First-principles data

When MgCd3S4 (space group P21/m) is calculated with PBEsol+D3, the computed smallest direct gap is 0.667 eV.